Calculated properties

| compound | functional | calculated widest band gap in the vicinity of the Fermi level [eV] | calculated gap between the highest occupied and lowest unoccupied levels [eV] |
|---|---|---|---|
| K2NiF4-type Ba2ZrO4 | HISS | 5.388 | 5.388 |